Calculated properties

La2Ni2Pd in P4/mbm, tetragonal / r2SCAN meta-GGA / mean Bader basin volume (La) 21.4 Å³ / mean Bader basin volume (Ni) 17.4 Å³ / mean Bader basin volume (Pd) 25.0 Å³
DyAsSe in Pnma, orthorhombic / r2SCAN meta-GGA / mean Bader basin volume (Dy) 15.8 Å³ / mean Bader basin volume (As) 23.2 Å³ / mean Bader basin volume (Se) 27.7 Å³
Li3CuO3 in P42/mnm / r2SCAN meta-GGA / mean Bader basin volume (Li) 3.0 Å³ / mean Bader basin volume (Cu) 11.6 Å³ / mean Bader basin volume (O) 15.4 Å³
PdIrF6 in R-3 / r2SCAN meta-GGA / mean Bader basin volume (Pd) 14.8 Å³ / mean Bader basin volume (Ir) 12.0 Å³ / mean Bader basin volume (F) 13.1 Å³
Rb3AuI2 in Immm, orthorhombic / r2SCAN+rVV10 / mean Bader basin volume (Rb) 30.4 Å³ / mean Bader basin volume (Au) 55.8 Å³ / mean Bader basin volume (I) 63.2 Å³
CdGa4As4S in R3m, rhombohedral / r2SCAN meta-GGA / mean Bader basin volume (Cd) 21.4 Å³ / mean Bader basin volume (Ga) 16.5 Å³ / mean Bader basin volume (As) 29.2 Å³ / mean Bader basin volume (S) 27.7 Å³
Cs3Fe2Cl8 in C2/m / r2SCAN+U+rVV10 / mean Bader basin volume (Cs) 37.9 Å³ / mean Bader basin volume (Fe) 12.1 Å³ / mean Bader basin volume (Cl) 34.8 Å³
CaAgAsO4 in Cmcm, orthorhombic / r2SCAN meta-GGA / mean Bader basin volume (Ag) 19.0 Å³ / mean Bader basin volume (Ca) 11.9 Å³ / mean Bader basin volume (As) 7.5 Å³ / mean Bader basin volume (O) 14.7 Å³
Y3AgSn3 in C2/m / r2SCAN meta-GGA / mean Bader basin volume (Y) 18.1 Å³ / mean Bader basin volume (Ag) 24.2 Å³ / mean Bader basin volume (Sn) 34.3 Å³
Sm2(Se2O5)2(SeO3) in P2_1/c, monoclinic / r2SCAN+rVV10 / mean Bader basin volume (Sm) 14.9 Å³ / mean Bader basin volume (Se) 15.2 Å³ / mean Bader basin volume (O) 14.5 Å³
Fe2CoZnN in P4/mmm, tetragonal / r2SCAN meta-GGA / mean Bader basin volume (Fe) 10.7 Å³ / mean Bader basin volume (Co) 11.0 Å³ / mean Bader basin volume (Zn) 13.1 Å³ / mean Bader basin volume (N) 8.1 Å³
LaRh2IrAl4 in R-3m, rhombohedral / r2SCAN meta-GGA / mean Bader basin volume (La) 25.0 Å³ / mean Bader basin volume (Rh) 27.0 Å³ / mean Bader basin volume (Ir) 25.0 Å³ / mean Bader basin volume (Al) 9.0 Å³
C10H17NO3 in P2_1, monoclinic / r2SCAN+rVV10 / mean Bader basin volume (C) 7.6 Å³ / mean Bader basin volume (H) 6.5 Å³ / mean Bader basin volume (O) 14.9 Å³ / mean Bader basin volume (N) 10.9 Å³
Ba2U3S9 in C2/c, monoclinic / r2SCAN+rVV10 / mean Bader basin volume (Ba) 26.6 Å³ / mean Bader basin volume (U) 18.8 Å³ / mean Bader basin volume (S) 30.7 Å³
VP3O9 in P212121 / r2SCAN+U / mean Bader basin volume (V) 8.0 Å³ / mean Bader basin volume (P) 2.8 Å³ / mean Bader basin volume (O) 15.2 Å³
Mn4Ni2GeSi in P-4m2, tetragonal / r2SCAN meta-GGA / mean Bader basin volume (Mn) 11.1 Å³ / mean Bader basin volume (Ni) 12.4 Å³ / mean Bader basin volume (Ge) 16.1 Å³ / mean Bader basin volume (Si) 14.5 Å³
LaZn3In in Cmme, orthorhombic / r2SCAN meta-GGA / mean Bader basin volume (La) 23.9 Å³ / mean Bader basin volume (Zn) 18.9 Å³ / mean Bader basin volume (In) 24.5 Å³
Ba2InSbS5 in Cmc2_1, orthorhombic / r2SCAN+rVV10 / mean Bader basin volume (Ba) 26.0 Å³ / mean Bader basin volume (In) 18.2 Å³ / mean Bader basin volume (Sb) 20.9 Å³ / mean Bader basin volume (S) 30.0 Å³
ScMg3Zn8 in P3m1, trigonal / r2SCAN meta-GGA / mean Bader basin volume (Sc) 12.5 Å³ / mean Bader basin volume (Mg) 6.6 Å³ / mean Bader basin volume (Zn) 20.1 Å³
Ir2Zn in C2/m, monoclinic / r2SCAN meta-GGA / mean Bader basin volume (Ir) 16.0 Å³ / mean Bader basin volume (Zn) 10.2 Å³
IrAsP in P2_1/c, monoclinic / r2SCAN meta-GGA / mean Bader basin volume (Ir) 17.4 Å³ / mean Bader basin volume (As) 16.3 Å³ / mean Bader basin volume (P) 15.5 Å³
Ru2Be3 in P4/mbm, tetragonal / r2SCAN meta-GGA / mean Bader basin volume (Ru) 21.7 Å³ / mean Bader basin volume (Be) 2.1 Å³
VNi15Sb4 in P4/mmm / r2SCAN meta-GGA / mean Bader basin volume (V) 9.2 Å³ / mean Bader basin volume (Ni) 11.4 Å³ / mean Bader basin volume (Sb) 16.3 Å³
Cr2PdAu6 in C2/m, monoclinic / r2SCAN meta-GGA / mean Bader basin volume (Cr) 11.3 Å³ / mean Bader basin volume (Pd) 16.3 Å³ / mean Bader basin volume (Au) 18.6 Å³